Computed values

According to DFT (r2SCAN), Ni2CuTi in I4/mmm has a ρ(300 K) of 10.7 micro-ohm cm.
At the DFT-PBEsol level, NiCu in #141 shows a ρ(300 K) of 5.6 micro-ohm cm.
According to DFT-PBEsol, SrCu4Ag in #216 has a ρ(300 K) of 19.8 micro-ohm cm.
According to DFT-PBEsol, Mg2ScAg in #99 (constrained to the Mg2ScCu lattice) has a ρ(300 K) of 11.6 micro-ohm cm.
According to DFT-PBEsol, Hf2TaW2N5 in #156 (constrained to the Ti2TaW2N5 lattice) has a ρ(300 K) of 25.8 micro-ohm cm.
According to DFT-PBEsol, fcc platinum has a ρ(300 K) of 7.7 micro-ohm cm. When it is measured, the resistivity is 10.6 μΩ cm (face-centered cubic).
According to DFT (r2SCAN), hcp aluminum has a ρ(300 K) of 2.4 micro-ohm cm. In the lab, Al (Fm-3m) shows a resistivity of 2.8 μΩ cm (bulk).
At the DFT (r2SCAN) level, CaYSi2 in #38 shows a ρ(300 K) of 38.8 micro-ohm cm.
According to DFT-PBEsol, Ba2CaAu in #123 (constrained to the Ba2SrAu lattice) has a ρ(300 K) of 39.1 micro-ohm cm.
According to DFT-PBEsol, ZnPtAs in #216 (remark: doubtful: two programs disagree under PBEsol) has a ρ(300 K) of 31.8 micro-ohm cm.
At the DFT (r2SCAN) level, Nb3Ti3Ge2Si in #189 (remark: doubtful) shows a ρ(300 K) of 121.6 micro-ohm cm.
According to DFT (r2SCAN), V3AlC2 in #194 has a ρ(300 K) of 24.3 micro-ohm cm.
At the DFT-PBEsol level, Co2GaAl in #123 shows a ρ(300 K) of 5.6 micro-ohm cm.
At the DFT (r2SCAN) level, TaIr5Al4 in #123 shows a ρ(300 K) of 4.9 micro-ohm cm.
At the DFT (r2SCAN) level, Sc3HfZn4 in P4/mmm shows a ρ(300 K) of 34.9 micro-ohm cm.
According to DFT (r2SCAN), AlSc2Zr in #123 (constrained to the MgSc2Zr lattice) has a ρ(300 K) of 67.7 micro-ohm cm.
According to DFT-PBEsol, ScRhPt2 in #123 has a ρ(300 K) of 11.7 micro-ohm cm.
At the DFT-PBEsol level, PdNiCuSn in #119 shows a ρ(300 K) of 6.9 micro-ohm cm.
According to DFT-PBEsol, AgPd in #141 has a ρ(300 K) of 2.8 micro-ohm cm.
At the DFT (r2SCAN) level, Ru3Ir in Pmm2 shows a ρ(300 K) of 7.5 micro-ohm cm.
At the DFT-PBEsol level, Cu3Ge (copper germanide) in #123 (constrained to the Pd3Ge lattice) shows a ρ(300 K) of 16.7 micro-ohm cm.
At the DFT (r2SCAN) level, Ti2NSb in #160 shows a ρ(300 K) of 22.5 micro-ohm cm.
According to DFT-PBEsol, Ni2AgSn2 in #156 has a ρ(300 K) of 10.3 micro-ohm cm.
At the DFT (r2SCAN) level, Rh2ZnMg in P4/mmm shows a ρ(300 K) of 5.9 micro-ohm cm.